Simulation summary

Task: estimate the HISS result for the magnesium carbide MgC2 [P42/mnm].
Answer: calculated minimum direct band gap 4.455 eV